| Crystal | Symmetry | Functional | Result |
|---|---|---|---|
| Sr2AuZn | Amm2 | r²SCAN | lightness (L*) 82; a* 6; yellowness (b*) 10; C*<sub>ab</sub> 12 |
| lanthanum chromium phosphide (LaCr<sub>2</sub>P<sub>2</sub>) | #139 | r²SCAN | real part of the dielectric function at 633 nm 5.4; imaginary part of the dielectric function at 633 nm 17 |
| LaAg4Al8 | I4/mmm | r²SCAN | V<sub>zz</sub> at the La nucleus 1.72 ×10²¹ V/m²; η<sub>Q</sub>(La) 0.00; abs(C<sub>Q</sub>) for La 8.57 MHz; highest-frequency La NQR line 1.84 MHz; V<sub>zz</sub> at the Ag nucleus 2.06 ×10²¹ V/m²; η<sub>Q</sub>(Ag) 0.96 |
| Bi2WO6 | Cmc21 | r²SCAN | computed E<sub>g</sub>^dir (with SOC) 2.73 eV |
| C<sub>19</sub>H<sub>13</sub>NO | #2 | r2SCAN with spin–orbit coupling | valence-band spin splitting 0.00 meV; valence-band linear Rashba/Dresselhaus spin-splitting coefficient 0.00 eV Å; conduction-band spin splitting 0.00 meV; SOC-induced spin-splitting parameter α (conduction band) 0.00 eV Å |
| cesium europium niobium bromide (Cs<sub>2</sub>EuNb<sub>6</sub>Br<sub>18</sub>) | #148 | r2SCAN+rVV10 | bulk modulus B<sub>0</sub> 25 GPa |
| K<sub>3</sub>Gd(BH<sub>4</sub>)<sub>6</sub> | #14 | r²SCAN | C<sub>44</sub> 8.1 GPa; C<sub>55</sub> 6.4 GPa; C<sub>66</sub> 9.2 GPa; C<sub>15</sub> -0.3 GPa; C<sub>25</sub> 0.6 GPa; C<sub>35</sub> 0.5 GPa |
| K₂NaPuBr₆ | P2₁/c, monoclinic | r2SCAN+U | occupied Br 4p band center relative to the valence band maximum -1.93 eV |
| Rb2Th(BO3)2 | R-3m | r2SCAN shifted to the HSE06 gap | refractive index at 589 nm (E ⊥ c) 1.73; real part of the refractive index for E ∥ c at 589 nm 1.66 |
| C11H13CuN5O4 | P-1 | r2SCAN+rVV10 | CB effective mass m<sub>e</sub>* at 6° from the a* direction 28 mₑ |
| silver nickel gallium fluoride (Ag<sub>2</sub>NiGaF<sub>8</sub>) | #10 | r2SCAN+U | N<sub>v</sub> at 300 K 1.5e+21 per cm³; separation of the two highest valence bands in the VBM spin channel 0.38 eV; energy separation between the spin-up and spin-down valence-band maxima 0.46 eV |
| scandium platinum indium silicide (Sc<sub>2</sub>Pt<sub>4</sub>InSi) | #38 | r²SCAN | small-sphere absorption in water over the 400–700 nm range 14 μm²/μm³; small-sphere absorption in water over the 700–1350 nm range 5.0 μm²/μm³ |
| francium copper fluoride (FrCuF<sub>5</sub>) | #71 | r²SCAN | electron effective mass m* 0.81 mₑ |
| Ba<sub>5</sub>Au<sub>5</sub>Zn<sub>2</sub> intermetallic | #12 | r²SCAN | density of electronic states at ε<sub>F</sub> 0.70 per eV per atom |
| Ni2GeSe4 | Pnma | r²SCAN | separation of the two highest valence bands in the VBM spin channel 0.02 eV |
| cesium potassium iodide (CsKI<sub>2</sub>) | #166 | r2SCAN+rVV10 | E_above_hull 28 meV/atom; cohesive energy 2.87 eV atom⁻¹; mass per unit volume 3.58 g cm⁻³; E<sub>form</sub> (SOC) -1.707 eV atom⁻¹ |